First-principles data

TmCu2Si2 (I4/mmm); r²SCAN; unscreened plasma energy of the conduction electrons: 4.95 eV; smallest principal Drude plasma energy ħω_p: 4.76 eV; energy of the lowest plasmon mode: 17.11 eV; absorptance averaged over the solar spectrum in the opaque limit: 46 %; visible light transmission (VLT) through a 10 nm film: 29 %; bandwidth of hyperbolic dispersion: 0.00 eV
Mg14BiSb (P-6m2, #187); r²SCAN; unscreened plasma energy of the conduction electrons: 4.82 eV; smallest principal Drude plasma energy ħω_p: 4.21 eV; energy of the lowest plasmon mode: 11.65 eV; plasmonic figure of merit −ε′/ε″ at 633 nm: 1.1; absorptance averaged over the solar spectrum in the opaque limit: 20 %; visible light transmission (VLT) through a 10 nm film: 15 %
V5W7 (C2/m); r²SCAN; unscreened plasma energy of the conduction electrons: 6.55 eV; smallest principal Drude plasma energy ħω_p: 6.23 eV; energy of the lowest plasmon mode: 15.90 eV; plasmonic figure of merit −ε′/ε″ at 633 nm: 0.03; absorptance averaged over the solar spectrum in the opaque limit: 36 %; visible light transmission (VLT) through a 10 nm film: 19 %
Sr2Ag2In3 (C2/m, #12); r²SCAN; unscreened plasma energy of the conduction electrons: 4.20 eV; smallest principal Drude plasma energy ħω_p: 3.47 eV; energy of the lowest plasmon mode: 10.13 eV; plasmonic figure of merit −ε′/ε″ at 633 nm: 0.67; absorptance averaged over the solar spectrum in the opaque limit: 34 %; visible light transmission (VLT) through a 10 nm film: 29 %
Li4AuTl3 (P4/mmm); r²SCAN; unscreened plasma energy of the conduction electrons: 7.82 eV; smallest principal Drude plasma energy ħω_p: 7.36 eV; energy of the lowest plasmon mode: 9.46 eV; plasmonic figure of merit −ε′/ε″ at 633 nm: 2.0; absorptance averaged over the solar spectrum in the opaque limit: 13 %; visible light transmission (VLT) through a 10 nm film: 27 %
Mg2Pd9Te (P4/mmm, #123); r²SCAN; unscreened plasma energy of the conduction electrons: 3.64 eV; smallest principal Drude plasma energy ħω_p: 3.52 eV; plasmonic figure of merit −ε′/ε″ at 633 nm: 0.20; absorptance averaged over the solar spectrum in the opaque limit: 36 %; visible light transmission (VLT) through a 10 nm film: 20 %; bandwidth of hyperbolic dispersion: 0.00 eV
Pa (I4/mmm); r²SCAN; unscreened plasma energy of the conduction electrons: 8.71 eV; smallest principal Drude plasma energy ħω_p: 8.38 eV; energy of the lowest plasmon mode: 14.44 eV; plasmonic figure of merit −ε′/ε″ at 633 nm: 0.83; absorptance averaged over the solar spectrum in the opaque limit: 23 %; visible light transmission (VLT) through a 10 nm film: 13 %
La4Co2Rh (I-42d, #122); r²SCAN; unscreened plasma energy of the conduction electrons: 1.90 eV; energy of the lowest plasmon mode: 10.48 eV; plasmonic figure of merit −ε′/ε″ at 633 nm: 0.22; absorptance averaged over the solar spectrum in the opaque limit: 38 %; visible light transmission (VLT) through a 10 nm film: 18 %; bandwidth of hyperbolic dispersion: 0.00 eV
PrSn2 (Cmmm, #65); r²SCAN; unscreened plasma energy of the conduction electrons: 4.38 eV; smallest principal Drude plasma energy ħω_p: 3.57 eV; energy of the lowest plasmon mode: 13.51 eV; plasmonic figure of merit −ε′/ε″ at 633 nm: 0.19; absorptance averaged over the solar spectrum in the opaque limit: 40 %; visible light transmission (VLT) through a 10 nm film: 26 %
Fe2NiRh (I4/mmm, #139); r²SCAN; unscreened plasma energy of the conduction electrons: 6.16 eV; smallest principal Drude plasma energy ħω_p: 6.03 eV; absorptance averaged over the solar spectrum in the opaque limit: 38 %; visible light transmission (VLT) through a 10 nm film: 16 %; bandwidth of hyperbolic dispersion: 0.00 eV; average interband ε₂ between 800 and 2500 nm: 21
TaWTe4 (Pmn21, #31); r2SCAN+rVV10; unscreened plasma energy of the conduction electrons: 2.39 eV; smallest principal Drude plasma energy ħω_p: 1.30 eV; energy of the lowest plasmon mode: 19.07 eV; absorptance averaged over the solar spectrum in the opaque limit: 60 %; visible light transmission (VLT) through a 10 nm film: 42 %; bandwidth of hyperbolic dispersion: 0.00 eV
LaMg5Rh6 (Cmmm, #65); r²SCAN; unscreened plasma energy of the conduction electrons: 4.45 eV; smallest principal Drude plasma energy ħω_p: 4.37 eV; energy of the lowest plasmon mode: 14.21 eV; plasmonic figure of merit −ε′/ε″ at 633 nm: 0.30; absorptance averaged over the solar spectrum in the opaque limit: 38 %; visible light transmission (VLT) through a 10 nm film: 26 %
SrNiPd2In4 (R-3m, #166); r²SCAN; unscreened plasma energy of the conduction electrons: 5.11 eV; smallest principal Drude plasma energy ħω_p: 2.79 eV; energy of the lowest plasmon mode: 11.48 eV; plasmonic figure of merit −ε′/ε″ at 633 nm: 0.42; absorptance averaged over the solar spectrum in the opaque limit: 39 %; visible light transmission (VLT) through a 10 nm film: 36 %
SrAl3Ge (I4mm); r²SCAN; unscreened plasma energy of the conduction electrons: 5.05 eV; smallest principal Drude plasma energy ħω_p: 3.58 eV; energy of the lowest plasmon mode: 13.40 eV; absorptance averaged over the solar spectrum in the opaque limit: 41 %; visible light transmission (VLT) through a 10 nm film: 16 %; bandwidth of hyperbolic dispersion: 0.00 eV
Sc2MgIn9 (P4/mmm, #123); r²SCAN; unscreened plasma energy of the conduction electrons: 5.80 eV; smallest principal Drude plasma energy ħω_p: 5.71 eV; energy of the lowest plasmon mode: 11.94 eV; plasmonic figure of merit −ε′/ε″ at 633 nm: 0.94; absorptance averaged over the solar spectrum in the opaque limit: 24 %; visible light transmission (VLT) through a 10 nm film: 17 %
Sc2IrPd (P4/mmm, #123); r²SCAN; unscreened plasma energy of the conduction electrons: 5.86 eV; smallest principal Drude plasma energy ħω_p: 4.90 eV; energy of the lowest plasmon mode: 11.42 eV; plasmonic figure of merit −ε′/ε″ at 633 nm: 0.33; absorptance averaged over the solar spectrum in the opaque limit: 40 %; visible light transmission (VLT) through a 10 nm film: 42 %
CaNiGa5 (P4/mmm); r²SCAN; unscreened plasma energy of the conduction electrons: 5.81 eV; smallest principal Drude plasma energy ħω_p: 4.91 eV; energy of the lowest plasmon mode: 14.19 eV; plasmonic figure of merit −ε′/ε″ at 633 nm: 0.34; absorptance averaged over the solar spectrum in the opaque limit: 31 %; visible light transmission (VLT) through a 10 nm film: 14 %
Y8P3NS4 (R-3m); r²SCAN; unscreened plasma energy of the conduction electrons: 3.86 eV; smallest principal Drude plasma energy ħω_p: 3.57 eV; energy of the lowest plasmon mode: 1.93 eV; width of the transparent region above the plasmon frequency: 0.00 eV; absorptance averaged over the solar spectrum in the opaque limit: 52 %; visible light transmission (VLT) through a 10 nm film: 84 %
YCu2Ge2 (I4/mmm); r²SCAN; unscreened plasma energy of the conduction electrons: 4.78 eV; smallest principal Drude plasma energy ħω_p: 4.52 eV; energy of the lowest plasmon mode: 16.02 eV; plasmonic figure of merit −ε′/ε″ at 633 nm: 0.07; absorptance averaged over the solar spectrum in the opaque limit: 44 %; visible light transmission (VLT) through a 10 nm film: 30 %
NdPdTl (P-62m); r²SCAN; unscreened plasma energy of the conduction electrons: 3.37 eV; smallest principal Drude plasma energy ħω_p: 2.83 eV; energy of the lowest plasmon mode: 11.17 eV; absorptance averaged over the solar spectrum in the opaque limit: 44 %; visible light transmission (VLT) through a 10 nm film: 26 %; bandwidth of hyperbolic dispersion: 0.00 eV
CuAgAu6 (P4/mmm); r²SCAN; unscreened plasma energy of the conduction electrons: 7.73 eV; smallest principal Drude plasma energy ħω_p: 7.46 eV; plasmonic figure of merit −ε′/ε″ at 633 nm: 3.1; absorptance averaged over the solar spectrum in the opaque limit: 20 %; visible light transmission (VLT) through a 10 nm film: 53 %; bandwidth of hyperbolic dispersion: 0.00 eV
SrNi9P5 (P63/mmc, #194); r²SCAN; unscreened plasma energy of the conduction electrons: 2.44 eV; smallest principal Drude plasma energy ħω_p: 1.71 eV; energy of the lowest plasmon mode: 19.68 eV; absorptance averaged over the solar spectrum in the opaque limit: 48 %; visible light transmission (VLT) through a 10 nm film: 26 %; bandwidth of hyperbolic dispersion: 0.00 eV
YScGeSe (R3m, #160); r²SCAN; unscreened plasma energy of the conduction electrons: 2.19 eV; smallest principal Drude plasma energy ħω_p: 2.03 eV; energy of the lowest plasmon mode: 16.25 eV; absorptance averaged over the solar spectrum in the opaque limit: 59 %; visible light transmission (VLT) through a 10 nm film: 39 %; bandwidth of hyperbolic dispersion: 0.00 eV
InHfS2 (P3m1); r2SCAN+rVV10; unscreened plasma energy of the conduction electrons: 4.37 eV; smallest principal Drude plasma energy ħω_p: 1.72 eV; energy of the lowest plasmon mode: 2.13 eV; width of the transparent region above the plasmon frequency: 0.00 eV; absorptance averaged over the solar spectrum in the opaque limit: 50 %; visible light transmission (VLT) through a 10 nm film: 71 %